C1 Ta1 in Fm-3m, No. 225, randomly placed Ti atoms on Ta sites, mean over directions with stationary atoms, defect-to-lattice-site ratio 12.0:100, or 24% of the tantalum positions
functional: PBEsol + Kubo-Greenwood
remark: not checked against measurements
residual (zero-temperature) resistivity: 3.8 micro-ohm cm
residual electrical resistivity normalized by defect concentration: 0.32 μΩ cm per % of sites

N1 Zr1 in Fm-3m, No. 225, randomly placed N vacancies, mean over directions with stationary atoms, defect-to-lattice-site ratio 5.8:100, or 12% of the nitrogen positions
functional: LDA + Kubo-Greenwood on PBEsol geometries
remark: not checked against measurements
residual (zero-temperature) resistivity: 67.8 micro-ohm cm
residual electrical resistivity normalized by defect concentration: 12 μΩ cm per % of sites

Os1 Si1 in Pm-3m, No. 221, randomly placed Os atoms on Si sites, mean over directions with stationary atoms, defect-to-lattice-site ratio 6.1:100, or 12% of the silicon positions
functional: PBEsol + Kubo-Greenwood
remark: not checked against measurements; run without spin, though such a defect may be magnetic; spin-orbit coupling, which is left out, would probably raise it
residual (zero-temperature) resistivity: 154 micro-ohm cm
residual electrical resistivity normalized by defect concentration: 25 μΩ cm per % of sites

a-YSi, melt-quench model, fixed atomic positions
functional: PBEsol + Kubo-Greenwood
remark: the same calculation in r2SCAN missed its lab check on glasses; a learned potential made the glass
ρ(T → 0): 270 micro-ohm cm

a-Ru20Al80, melt-quench model, fixed atomic positions
functional: PBEsol + Kubo-Greenwood
remark: the same calculation in r2SCAN missed its lab check on glasses; a learned potential made the glass
ρ(T → 0): 212 micro-ohm cm

NiAl in Pm-3m, randomly placed interstitial C atoms, 11.8 per 100 lattice sites, begun on the site that a DFT search chose, atoms at rest, averaged over directions
functional: r²SCAN + Kubo-Greenwood on PBEsol geometries
remark: not checked against measurements; the interstitials may not be on their most stable site; another site could change it twofold or more; many interstitials left their starting site; the lattice partly rebuilt itself on relaxing; a cell changed shape, which a film might not allow; not fully relaxed
residual (zero-temperature) resistivity: 139 micro-ohm cm
residual electrical resistivity normalized by defect concentration: 12 μΩ cm per % of sites

Si2 Ta1 in P6_222, No. 180, randomly placed Si vacancies, mean over directions with stationary atoms, defect-to-lattice-site ratio 12.2:100, or 18% of the silicon positions
functional: PBEsol + Kubo-Greenwood
remark: not checked against measurements
residual (zero-temperature) resistivity: 186 micro-ohm cm
residual electrical resistivity normalized by defect concentration: 15 μΩ cm per % of sites

Pt1 Si1 in Pnma, No. 62, randomly placed Si atoms on Pt sites, mean over directions with stationary atoms, defect-to-lattice-site ratio 3.0:100, or 6% of the platinum positions
functional: LDA + Kubo-Greenwood on PBEsol geometries
remark: not checked against measurements; the perfect host distorts too; part may come from the host's own distortion; many defects may have changed form on relaxing
residual (zero-temperature) resistivity: 99.4 micro-ohm cm
residual electrical resistivity normalized by defect concentration: 33 μΩ cm per % of sites

N1 Ta2 in P-3m1, No. 164, randomly placed Si atoms on Ta sites, mean over directions with stationary atoms, defect-to-lattice-site ratio 3.0:100, or 5% of the tantalum positions
functional: r²SCAN + Kubo-Greenwood on PBEsol geometries
remark: not checked against measurements; many defects may have changed form on relaxing
residual (zero-temperature) resistivity: 39.8 micro-ohm cm
residual electrical resistivity normalized by defect concentration: 13 μΩ cm per % of sites

Al1 Os1 in Pm-3m, No. 221, antisite disorder, long-range order parameter S = 0.00, with 1 fully ordered and 0 fully disordered, static lattice, directionally averaged
functional: r²SCAN + Kubo-Greenwood on PBEsol geometries
remark: not checked against measurements; run without spin, though such a defect may be magnetic; the lattice partly rebuilt itself on relaxing; a cell changed shape, which a film might not allow
residual (zero-temperature) resistivity: 203 micro-ohm cm

amorphous Ti80Si20, melt-quenched, atoms at rest
functional: PBEsol + Kubo-Greenwood
remark: the same calculation in r2SCAN missed its lab check on glasses; a learned potential made the glass
ρ(T → 0): 171 micro-ohm cm

TiN in Fm-3m, randomly placed Al atoms on Ti sites, 2.9 per 100 lattice sites, or 6% of the Ti sites, atoms at rest, averaged over directions
functional: r²SCAN + Kubo-Greenwood on PBEsol geometries
remark: not checked against measurements
residual (zero-temperature) resistivity: 12.8 micro-ohm cm
residual electrical resistivity normalized by defect concentration: 4.4 μΩ cm per % of sites